Calculated properties

When tetragonal BiZrY(100) surface (I4/mmm, no. 139) (8.5 Å film) is calculated with mBEEF, the density of electronic states g(E) within roughly 0.2 eV on either side of the Fermi level is 1.338 states/eV per atom.
When tetragonal PdZrHfMg(110) surface (P4mm, no. 99) (11.5 Å film) is calculated with HSE06, the density of electronic states g(E) within roughly 0.2 eV on either side of the Fermi level is 0.601 states/eV per atom.
We ran optPBE-vdW on the (100) surface of FePt2Ni6 (C2/m) (7.7 Å film) and found that its density of electronic states g(E) within roughly 0.2 eV on either side of the Fermi level is 1.381 states/eV per atom, its spin polarization near the Fermi level is -65.99 % and its maximum local spin moment is 2.813 μ_B.
When hexagonal Ni₄Zr₃Si₂(101̄0) surface (P6̄2m, no. 189) (21.8 Å film) is calculated with r2SCAN+rVV10, the density of electronic states g(E) within roughly 0.2 eV on either side of the Fermi level is 0.887 states/eV per atom.
When trigonal Nb₁₀Ge₇(101̄0) surface (P3̄1m, no. 162) (13.4 Å film) is calculated with PBEsol, the density of electronic states g(E) within roughly 0.2 eV on either side of the Fermi level is 0.698 states/eV per atom.
We ran BEEF-vdW on tetragonal Pd₄RuTi₃(110) surface (P4/mmm, no. 123) (9.0 Å film) and found that its density of electronic states g(E) within roughly 0.2 eV on either side of the Fermi level is 0.809 states/eV per atom.
When rhombohedral MoV₄(0001) surface (R3̄m, no. 166) (13.0 Å film) is calculated with r2SCAN-L, the density of electronic states g(E) within roughly 0.2 eV on either side of the Fermi level is 1.580 states/eV per atom.
We ran HISS+SOC on the (11-20) surface of HfZrB4 (P6/mmm) (9.4 Å film) and found that its density of electronic states g(E) within roughly 0.2 eV on either side of the Fermi level is 0.319 states/eV per atom.
We ran HSE06 on cubic Ga₄Cu₄Ca₃(001) surface (I4̄3m, no. 217) (11.1 Å film) and found that its density of electronic states g(E) within roughly 0.2 eV on either side of the Fermi level is 0.507 states/eV per atom.
When a film, in (110) orientation, of PtIrGe₄ (about 8 Å thick) is calculated with TM (remark: doubtful), the density of electronic states g(E) within roughly 0.2 eV on either side of the Fermi level is 0.440 states/eV per atom.
When tetragonal Mo₃TaTi₂ (P4mm, no. 99) is calculated with HSE06, the density of electronic states g(E) within roughly 0.2 eV on either side of the Fermi level is 0.907 states/eV per atom.
When rhombohedral IrLaAs₂(112̄0) surface (R3̄m, no. 166) (6.1 Å film) is calculated with GAM, the density of electronic states g(E) within roughly 0.2 eV on either side of the Fermi level is 0.822 states/eV per atom.